rev-vdW-DF2 with spin-orbit coupling gives a 5-layer stack of WSe2 in AbA BaB AcA CaC AcA stacking (stacking listed bottom to top, anions in uppercase) (remark: not checked against measurements) a CBM energy at 0.56 of the distance from Γ to K, referenced to the top-surface vacuum level of -4.127 eV, a fraction of the CBM state localized on layer 1 from the bottom of 10 %, a fraction of the CBM state localized on layer 2 from the bottom of 44 %, a fraction of the CBM state localized on layer 3 from the bottom of 32 %, a fraction of the CBM state localized on layer 4 from the bottom of 10 % and a fraction of the CBM state localized on layer 5 from the bottom of 4 %.
r²SCAN+rVV10 predicts that a 5-layer stack of BN in Ab Ca Bc Cb Bc stacking (stacking listed bottom to top, anions in uppercase) (remark: not checked against measurements) has a CB edge position (M point) vs. top vacuum level of -1.293 eV, a fraction of the CBM state localized on layer 1 from the bottom of 28 %, a fraction of the CBM state localized on layer 2 from the bottom of 34 %, a fraction of the CBM state localized on layer 3 from the bottom of 25 %, a fraction of the CBM state localized on layer 4 from the bottom of 11 % and a fraction of the CBM state localized on layer 5 from the bottom of 2 %.
HSE06 on r²SCAN+rVV10 geometries gives a 5-layer stack of WS2 in AbA CaC BcB CaC AcA stacking (stacking listed bottom to top, anions in uppercase) (remark: not checked against measurements) a CBM energy at the K point referenced to the top-surface vacuum level of -3.853 eV, a fraction of the CBM state localized on layer 1 from the bottom of 0.00 %, a fraction of the CBM state localized on layer 2 from the bottom of 0.00 %, a fraction of the CBM state localized on layer 3 from the bottom of 100 %, a fraction of the CBM state localized on layer 4 from the bottom of 0.00 % and a fraction of the CBM state localized on layer 5 from the bottom of 0.00 %.
HSE06 on r²SCAN+rVV10 geometries predicts that a 5-layer stack of MoS2 in AbA BaB CbC BaB AbA stacking (sites lettered from the bottom, anions in capitals) (remark: not checked against measurements) has a CBM energy at the K point referenced to the top-surface vacuum level of -4.270 eV, a fraction of the CBM state localized on layer 1 from the bottom of 0.00 %, a fraction of the CBM state localized on layer 2 from the bottom of 0.00 %, a fraction of the CBM state localized on layer 3 from the bottom of 100 %, a fraction of the CBM state localized on layer 4 from the bottom of 0.00 % and a fraction of the CBM state localized on layer 5 from the bottom of 0.00 %.